r²SCAN gives CaLaAu2Zn2 in P-3m1 a Zn 3d orbital occupancy per atom of 10 and a barycentre of the filled part of the Zn 3d band referenced to the Fermi energy of -7.50 eV. r²SCAN+U gives dititanium trioxide in Immm, no. 71 a Ti 3d orbital occupancy per atom of 2.1, an occupied Ti 3d band center relative to the valence band maximum of -3.87 eV, an O 2p orbital occupancy per atom of 5.0 and an occupied O 2p band center relative to the valence band maximum of -5.43 eV. r²SCAN+rVV10 gives Y$_{5}$Ge$_{2}$Sb$_{2}$ in Cmce, no. 64 an Y 4d orbital occupancy per atom of 2.0, a barycentre of the filled part of the Y 4d band referenced to the Fermi energy of -2.53 eV, a Ge 4s orbital occupancy per atom of 1.4, a barycentre of the filled part of the Ge 4s band referenced to the Fermi energy of -8.59 eV, a Ge 4p orbital occupancy per atom of 3.2 and a barycentre of the filled part of the Ge 4p band referenced to the Fermi energy of -2.40 eV. r²SCAN+rVV10 gives Sr$_{5}$PdP in P2$_{1}$/m, no. 11 a Pd 4d orbital occupancy per atom of 9.7, a barycentre of the filled part of the Pd 4d band referenced to the Fermi energy of -2.76 eV, a P 3p orbital occupancy per atom of 5.0 and a barycentre of the filled part of the P 3p band referenced to the Fermi energy of -2.18 eV. r²SCAN gives BaIrZnGa$_{2}$ in P4/mmm, no. 123 a Ba 5p orbital occupancy per atom of 5.9, a barycentre of the filled part of the Ba 5p band referenced to the Fermi energy of -14.20 eV, an Ir 5d orbital occupancy per atom of 8.2, a barycentre of the filled part of the Ir 5d band referenced to the Fermi energy of -3.61 eV, a Zn 3d orbital occupancy per atom of 10 and a barycentre of the filled part of the Zn 3d band referenced to the Fermi energy of -7.54 eV. r²SCAN gives Ba$_{3}$Te$_{4}$O$_{11}$ in P-1, no. 2 an O 2p orbital occupancy per atom of 5.1 and an occupied O 2p band center relative to the valence band maximum of -2.11 eV. r²SCAN+rVV10 predicts that CuScSnTe$_{3}$ in C2/m, no. 12 has a Cu 3d orbital occupancy per atom of 9.8, an occupied Cu 3d band center relative to the valence band maximum of -2.56 eV, a Sc 3d orbital occupancy per atom of 1.7, an occupied Sc 3d band center relative to the valence band maximum of -2.73 eV, a Sn 5s orbital occupancy per atom of 1.9 and an occupied Sn 5s band center relative to the valence band maximum of -6.48 eV. r²SCAN gives ScFe$_{6}$Si$_{6}$ in P6/mmm, no. 191 a Sc 3d orbital occupancy per atom of 2.1, a barycentre of the filled part of the Sc 3d band referenced to the Fermi energy of -2.82 eV, a Fe 3d orbital occupancy per atom of 6.9, a barycentre of the filled part of the Fe 3d band referenced to the Fermi energy of -2.97 eV, a Si 3p orbital occupancy per atom of 3.0 and a barycentre of the filled part of the Si 3p band referenced to the Fermi energy of -4.48 eV. r²SCAN predicts that Sr$_{2}$MgZn$_{3}$Sn$_{4}$ in P-4m2, no. 115 has a Zn 3d orbital occupancy per atom of 10, a barycentre of the filled part of the Zn 3d band referenced to the Fermi energy of -7.85 eV, a Sn 5s orbital occupancy per atom of 1.7, a barycentre of the filled part of the Sn 5s band referenced to the Fermi energy of -7.57 eV, a Sn 5p orbital occupancy per atom of 3.8 and a barycentre of the filled part of the Sn 5p band referenced to the Fermi energy of -2.67 eV. r²SCAN+rVV10 predicts that LiTl$_{2}$GaI$_{4}$ in P2/m, no. 10 has an I 5p orbital occupancy per atom of 5.3 and an occupied I 5p band center relative to the valence band maximum of -2.59 eV. r²SCAN+rVV10 predicts that TlAuZrTe$_{3}$ in P2$_{1}$/m, no. 11 has a Tl 6s orbital occupancy per atom of 1.9, an occupied Tl 6s band center relative to the valence band maximum of -5.40 eV, a Tl 6p orbital occupancy per atom of 1.1, an Au 5d orbital occupancy per atom of 9.7, an occupied Au 5d band center relative to the valence band maximum of -4.73 eV and a Zr 4d orbital occupancy per atom of 2.9. r²SCAN predicts that Y$_{3}$SnN in Cmcm, no. 63 has an Y 4d orbital occupancy per atom of 1.9, a barycentre of the filled part of the Y 4d band referenced to the Fermi energy of -2.15 eV, a Sn 5s orbital occupancy per atom of 1.4, a barycentre of the filled part of the Sn 5s band referenced to the Fermi energy of -7.73 eV, a Sn 5p orbital occupancy per atom of 3.1 and a barycentre of the filled part of the Sn 5p band referenced to the Fermi energy of -2.33 eV. r²SCAN+rVV10 predicts that Rb$_{3}$TlPu$_{2}$Te$_{6}$ in C2/m, no. 12 has a Pu 5f orbital occupancy per atom of 5.2, an occupied Pu 5f band center relative to the valence band maximum of -1.47 eV, a Te 5s orbital occupancy per atom of 1.7, an occupied Te 5s band center relative to the valence band maximum of -10.06 eV, a Te 5p orbital occupancy per atom of 4.5 and an occupied Te 5p band center relative to the valence band maximum of -1.59 eV. r²SCAN gives B$_{6}$Sb in R-3m, no. 166 a B 2p orbital occupancy per atom of 2.4, a Sb 5s orbital occupancy per atom of 1.3, an occupied Sb 5s band center relative to the valence band maximum of -9.06 eV, a Sb 5p orbital occupancy per atom of 2.9 and an occupied Sb 5p band center relative to the valence band maximum of -2.61 eV. r²SCAN+U predicts that Sr$_{3}$LaCr$_{2}$Mo$_{2}$O$_{12}$ in Pm, no. 6 has a La 5d orbital occupancy per atom of 1.1, an occupied La 5d band center relative to the valence band maximum of -4.49 eV, a La 4f orbital occupancy per atom of 0.2, an occupied La 4f band center relative to the valence band maximum of -3.45 eV, a Cr 3d orbital occupancy per atom of 4.1 and an occupied Cr 3d band center relative to the valence band maximum of -3.22 eV. r²SCAN+rVV10 predicts that Cu2CdGeTe2Se2 in Fmm2 has a Cu 3d orbital occupancy per atom of 9.8, a barycentre of the filled part of the Cu 3d band referenced to the Fermi energy of -2.33 eV, a Cd 4d orbital occupancy per atom of 10, a barycentre of the filled part of the Cd 4d band referenced to the Fermi energy of -9.19 eV, a Ge 4s orbital occupancy per atom of 1.4 and a barycentre of the filled part of the Ge 4s band referenced to the Fermi energy of -9.96 eV. r²SCAN+U gives AgMnAuO$_{4}$ in Imma, no. 74 an O 2p orbital occupancy per atom of 4.9 and an occupied O 2p band center relative to the valence band maximum of -3.97 eV. r²SCAN predicts that AgAuNb2S4 in P-3m1 has a S 3p orbital occupancy per atom of 4.5 and a barycentre of the filled part of the S 3p band referenced to the Fermi energy of -4.39 eV. r²SCAN+U+rVV10 gives Ti$_{3}$SBr$_{7}$ in P3m1, no. 156 a Ti 3d orbital occupancy per atom of 2.5, an occupied Ti 3d band center relative to the valence band maximum of -2.22 eV, a S 3p orbital occupancy per atom of 4.7, an occupied S 3p band center relative to the valence band maximum of -2.43 eV, a Br 4p orbital occupancy per atom of 5.4 and an occupied Br 4p band center relative to the valence band maximum of -2.99 eV. r²SCAN+rVV10 predicts that TlInGeSe$_{3}$ in P2$_{1}$/m, no. 11 has a Tl 6s orbital occupancy per atom of 1.9, an occupied Tl 6s band center relative to the valence band maximum of -5.13 eV, a Tl 6p orbital occupancy per atom of 1.0, an In 5s orbital occupancy per atom of 1.0, an occupied In 5s band center relative to the valence band maximum of -6.34 eV and an In 5p orbital occupancy per atom of 1.6. r²SCAN+rVV10 gives La$_{2}$IrTe in R-3m, no. 166 a Te 5s orbital occupancy per atom of 1.6, a barycentre of the filled part of the Te 5s band referenced to the Fermi energy of -11.33 eV, a Te 5p orbital occupancy per atom of 4.4 and a barycentre of the filled part of the Te 5p band referenced to the Fermi energy of -2.98 eV. r²SCAN predicts that ScMn$_{6}$In$_{6}$ in Immm, no. 71 has a Sc 3d orbital occupancy per atom of 1.9, a barycentre of the filled part of the Sc 3d band referenced to the Fermi energy of -1.47 eV, a Mn 3d orbital occupancy per atom of 5.6, a barycentre of the filled part of the Mn 3d band referenced to the Fermi energy of -3.01 eV, an In 5s orbital occupancy per atom of 1.3 and a barycentre of the filled part of the In 5s band referenced to the Fermi energy of -5.84 eV. r²SCAN+rVV10 gives C$_{6}$H$_{16}$Cl$_{4}$N$_{2}$Pb in P2$_{1}$/c, no. 14 a Pb 6p orbital occupancy per atom of 1.0, an occupied Pb 6p band center relative to the valence band maximum of -3.00 eV, a C 2p orbital occupancy per atom of 3.0, an occupied C 2p band center relative to the valence band maximum of -4.81 eV, a Cl 3p orbital occupancy per atom of 5.6 and an occupied Cl 3p band center relative to the valence band maximum of -2.02 eV. r²SCAN gives Sc$_{2}$AgSn in P4/mmm, no. 123 a Sn 5p orbital occupancy per atom of 3.4 and a barycentre of the filled part of the Sn 5p band referenced to the Fermi energy of -2.71 eV. r²SCAN predicts that Cs2S2O8 in P21/c has a Cs 5p orbital occupancy per atom of 6.0, an occupied Cs 5p band center relative to the valence band maximum of -5.44 eV, a S 3p orbital occupancy per atom of 1.3, an occupied S 3p band center relative to the valence band maximum of -5.75 eV, an O 2p orbital occupancy per atom of 4.7 and an occupied O 2p band center relative to the valence band maximum of -2.78 eV. r²SCAN gives HfTi$_{5}$Zn$_{6}$ in Immm, no. 71 a Hf 5d orbital occupancy per atom of 3.8, a barycentre of the filled part of the Hf 5d band referenced to the Fermi energy of -1.98 eV, a Ti 3d orbital occupancy per atom of 3.2, a barycentre of the filled part of the Ti 3d band referenced to the Fermi energy of -1.40 eV, a Zn 3d orbital occupancy per atom of 9.9 and a barycentre of the filled part of the Zn 3d band referenced to the Fermi energy of -7.36 eV. r²SCAN predicts that Li$_{3}$CeY$_{2}$S$_{6}$ in C2/m, no. 12 has a Ce 5d orbital occupancy per atom of 1.8, a Ce 4f orbital occupancy per atom of 1.2, an occupied Ce 4f band center relative to the valence band maximum of -0.33 eV, an Y 4d orbital occupancy per atom of 1.8, a S 3p orbital occupancy per atom of 4.9 and an occupied S 3p band center relative to the valence band maximum of -3.43 eV. r²SCAN predicts that dinickel boride in P-1, no. 2 has a Ni 3d orbital occupancy per atom of 8.8, a barycentre of the filled part of the Ni 3d band referenced to the Fermi energy of -2.21 eV, a B 2p orbital occupancy per atom of 2.8 and a barycentre of the filled part of the B 2p band referenced to the Fermi energy of -5.10 eV. r²SCAN+U gives KScNpCl$_{6}$ in C2/c, no. 15 a Np 5f orbital occupancy per atom of 4.3, an occupied Np 5f band center relative to the valence band maximum of -2.07 eV, a Cl 3p orbital occupancy per atom of 5.5 and an occupied Cl 3p band center relative to the valence band maximum of -5.47 eV. r²SCAN predicts that La$_{3}$Sc$_{5}$O$_{12}$ in Ia-3d, no. 230 has an O 2p orbital occupancy per atom of 4.9 and an occupied O 2p band center relative to the valence band maximum of -1.39 eV. r²SCAN gives SiO2 in Cm a Si 3p orbital occupancy per atom of 0.9, an occupied Si 3p band center relative to the valence band maximum of -4.58 eV, an O 2p orbital occupancy per atom of 5.2 and an occupied O 2p band center relative to the valence band maximum of -2.71 eV. r²SCAN predicts that Pd$_{2}$SnSb in Pbcm, no. 57 has a Pd 4d orbital occupancy per atom of 9.3, a barycentre of the filled part of the Pd 4d band referenced to the Fermi energy of -3.57 eV, a Sn 5s orbital occupancy per atom of 1.5, a barycentre of the filled part of the Sn 5s band referenced to the Fermi energy of -7.51 eV, a Sn 5p orbital occupancy per atom of 2.5 and a barycentre of the filled part of the Sn 5p band referenced to the Fermi energy of -3.21 eV.